Calculated properties

DFT (PBE) predicts that NiCo2TiSi2 (space group Pmc21, No. 26) has an electronic DOS in a window of about ±0.4 eV centered on the Fermi energy of 0.686 states/eV per atom.
DFT (PBEsol) predicts that W substituting for Ta in Li2TaNbO6 (space group R3) (1 in 4) has a unit-cell edge length a of 5.142 angstrom, a cell parameter along the c axis of 13.76 angstrom, an average distance from the dopant site to its 6 nearest neighbors of 1.941 angstrom and a relative change in mean atomic volume of -0.123 %.